Within vdW-DF2, YPd5Al4 (P4/mmm) (remark: doubtful) is found to have a near-Fermi-level density of states (DOS, window half-width ≈ 0.2 eV) of 0.393 states/eV per atom.
Within PBEsol, SrNiGa6 (P4/mmm) is found to have a near-Fermi-level density of states (DOS, window half-width ≈ 0.2 eV) of 0.289 states/eV per atom, a Hill-averaged shear modulus GH of 42.90 GPa, a Young's modulus E in the Hill approximation of 108.2 GPa, an elastic stiffness coefficient c11 of 138.0 GPa, an elastic stiffness coefficient c12 of 29.82 GPa and an elastic stiffness coefficient c13 of 50.08 GPa.
Ca3CoC4 (C2/m) was studied in LDA, where its near-Fermi-level density of states (DOS, window half-width ≈ 0.2 eV) equals 0.305 states/eV per atom.
silver(II) fluoride (AgF2) (Immm) was studied in r2SCAN+rVV10, where its near-Fermi-level density of states (DOS, window half-width ≈ 0.2 eV) equals 0.496 states/eV per atom and its average band velocity magnitude at EF equals 2.266 10⁵ m/s.